[revPBE] VAl₂ [P6/mmm]: lowest optical phonon at the zone centre (negative if imaginary) = 22.29 cm⁻¹
[MS2] MgHgCl₄, nanosheet: electron affinity = 4.47 eV